DFT results

Q: What does r2SCAN give for Au6AgIn3 intermetallic [P21/m]?
A: The bulk modulus K is 81 GPa.

Q: What does PBEsol give for a (010)-oriented surface of hafnium nickel germanide (HfNiGe) [Pnma] (film 9.6 angstroms in thickness)?
A: The density of states N(E) averaged over approximately E_F ± 0.2 eV is 0.717 states/eV per atom.

Q: What does HSE06 give for the (11-20) InGa3BP5 surface [R3m] (film 3.8 angstroms in thickness)?
A: The calculated bandgap is 2.3 eV.

Task: estimate the r2SCAN+rVV10 result for a (100)-oriented surface of yttrium scandium indium nitride (YScInN3) [P4/nmm] (film 9.9 angstroms in thickness).
Answer: surface energy γ 2.4 J/m²

Task: estimate the PBEsol result for Ba2MgAsSb [Cmc21].
Answer: transverse wave speed c_T in a polycrystalline solid 1.927 km/s and elastic Debye temperature θ_D 197.0 K

Q: What does r2SCAN+SOC give for a (001)-oriented surface of zirconium tantalum tungsten carbide (ZrTaW2C4) [P21/m] (film 9.0 angstroms in thickness)?
A: The work function φ is 3.3 eV.

Task: estimate the r2SCAN result for a (001) surface slab of CrPd4 intermetallic (thickness ≈ 8 Å, Mo substituted for the outermost Cr) (remark: doubtful).
Answer: work function φ 4.9 eV

Task: estimate the r2SCAN result for Nb4CoIr3 intermetallic [Pm].
Answer: crystal density 13.24 g/cm³, avg. NN distance r_NN 2.597 Å, cell length a 5.267 Å, b-axis lattice constant 4.410 Å, unit cell dimension c 5.440 Å and ∠(a, c) of the conventional cell 90.74 °

Q: What does PBEsol give for a (100)-oriented surface of calcium zinc platinum germanide (CaZnPtGe2) [I-4m2] (film 4.2 angstroms in thickness)?
A: The surface energy γ is 0.9 J/m².

Task: estimate the HLE17 result for a (100) surface slab of Mg6AuGa intermetallic (~7 Å thick ({110} of the parent tetragonal lattice), outermost Mg replaced by Cd).
Answer: density of states N(E) averaged over approximately E_F ± 0.2 eV 0.375 states/eV per atom

Task: estimate the MS0 result for a (010)-oriented surface of MgLa2Pt2Al3 intermetallic [Cm] (film 10.8 angstroms in thickness).
Answer: density of states N(E) averaged over approximately E_F ± 0.2 eV 0.628 states/eV per atom

Task: estimate the PBEsol+D3 result for neutral interstitial F (F(i)) in Si7CGe6 [R3] (28-site supercell) (remark: doubtful).
Answer: total spin magnetic moment of the cell 0.054 μB and maximum local spin moment 0.008 μB

Q: What does r2SCAN give for cesium gallium hydride (CsGaH2) [P21/m]?
A: The crystal density is 3.767 g/cm³.

Q: What does HSE06 give for neutral Al on the Pt site (AlPt) (next to 1 Al, 2 Ge, 4 Pt and 4 Sc) in scandium platinum aluminum germanide (Sc2Pt4AlGe) [Amm2] (24-site supercell)?
A: The density of states N(E) averaged over approximately E_F ± 0.4 eV is 0.256 states/eV per atom.

Task: estimate the PBEsol result for the neutral Au vacancy (VAu) (site 2 of 2) in PdAu6Sn intermetallic [P-6m2] (24-site supercell).
Answer: density of states N(E) averaged over approximately E_F ± 0.4 eV 0.347 states/eV per atom

Task: estimate the TM result for ScFe4Ga4Al4 intermetallic [I4/mmm].
Answer: density of states N(E) averaged over approximately E_F ± 0.4 eV 0.510 states/eV per atom, spin polarisation near the Fermi level -26.85 % and maximum local spin moment 1.511 μB